crystal  case  method  remark  binding energy of N relative to a free N atom (positive if bound), Fermi level at the VBM of amorphous InGaZnO4 [eV]  binding energy of N relative to a free N atom (positive if bound), Fermi level at midgap of amorphous InGaZnO4 [eV]
V_O with added N near the a-SiO2/a-InGaZnO4 interface (model 2)  2.3 Å into the amorphous InGaZnO4 from interface 1  HISS  one site in one model; the defect moves or rebonds away from this site; an unsure charge correction; a lower structure may be missing; not checked against measurements  8.31  2.98